Within PW91, hexagonal La2O3 [P-3m1] (+2% biaxial strain in the (0001) plane) is found to have a strain energy of 9.056 meV/atom and a direction-averaged in-plane stress σip (positive for tension) of 4.158 GPa.
Within PBEsol, ordered In1.5Ga0.5O3 [R3] (+1% biaxial strain parallel to (0001)) is found to have a strain energy of 2.359 meV/atom and a direction-averaged in-plane stress σip (positive for tension) of 3.368 GPa.
Within PET-OMat-S+D3(BJ) (machine-learned potential), In5Al2PAs6 [Imm2] (-1.5% biaxial strain parallel to (001)) is found to have a strain energy of 3.021 meV/atom and a direction-averaged in-plane stress σip (positive for tension) of -1.248 GPa.
Within PET-OMat-S (machine-learned potential), Cd3ZnTe2Se2 [Pm] ((001) biaxial strain, ε∥ = -2.25%, ε⊥ = 0) is found to have a strain energy of 9.727 meV/atom and a direction-averaged in-plane stress σip (positive for tension) of -2.328 GPa.
HfZrSn2S8 [P3m1] (+0.8% biaxial strain in the (0001) plane) was studied in PET-OMAD-S+D3(BJ) (machine-learned potential), where its strain energy equals 1.255 meV/atom and its direction-averaged in-plane stress σip (positive for tension) equals 1.202 GPa.
Within PET-OMat-S (machine-learned potential), ordered Si0.375Ge0.625 [Pmm2] (-0.75% biaxial strain parallel to (100)) is found to have a strain energy of 1.394 meV/atom and a direction-averaged in-plane stress σip (positive for tension) of -1.286 GPa.
Within PET-OMAD-S+D3(BJ) (machine-learned potential), NbOCl3 [P42/mnm] (-1.2% biaxial strain in the (001) plane) is found to have a strain energy of 0.580 meV/atom and a direction-averaged in-plane stress σip (positive for tension) of -0.400 GPa.
Within PBE+D3, MgSnZn2O4 [P-42m] (+1.6% uniaxial deformation along [001]) (remark: doubtful: it includes the strain energy of another functional's geometry) is found to have a strain energy of 0.523 meV/atom.